Computed values

crystal; space group; case; functional; remark; density of electronic states g(E) within roughly 0.2 eV on either side of the Fermi level [states/eV per atom]
ZrMoTe4; P-6m2, no. 187; under biaxial strain of +4.5% in the (0001) plane; SCAN; doubtful; 0.263
CdPbS2; P4/mmm, no. 123; P = 2 GPa; PBEsol+D3(BJ); -; 0.145
HfMoP2; Imm2; -2.4% uniaxial strain along [001]; SCAN; doubtful; 0.151
HfAgGe; I4/mmm, no. 139; -; PBEsol; -; 0.254